formula, space group, functional, remark, result
barium iodide (BaI₂), "P6̄2m, No. 189", r2SCAN shifted to the HSE06 gap+SOC, -, "E_onset (direct absorption, α = 1/μm) 4.43 eV; computed blueshift of the absorption onset from the bandgap 0.90 eV; E_onset (direct absorption, α = 10/μm) 4.96 eV; 589 nm absorption coefficient due to k-conserving transitions 0.00 per μm; ideal PCE at 0.5 μm absorber thickness (direct transitions only) 0.2 %"
CaPt₂Zn₉, "I4₁/amd, No. 141", r2SCAN, -, mean atomic volume 16 Å^3/atom
La₂AgAu₂, "P4/mbm, No. 127", r2SCAN, "metallic, and in good metals electrons carry most of the heat", Pugh ratio (K/G) 3.99; vl 3.08 km s⁻¹; transverse acoustic velocity 1.34 km s⁻¹; Debye sound velocity vD 1.51 km s⁻¹; Debye temperature TD 151 K; minimum lattice thermal conductivity 0.36 W m-1 K-1
La₄SbTe₂S, "P2/m, No. 10", r2SCAN+rVV10, -, modulus of rigidity 33.4 GPa; tensile modulus 85.4 GPa; Poisson ratio (ν) 0.28; ρ 6.28 g/cm^3; K 63.8 GPa; A^U 2.3